Be<sub>4</sub>TeO<sub>7</sub> in P6<sub>3</sub>mc
functional: DFT-HSE06
calculated energy band gap: 4.7 eV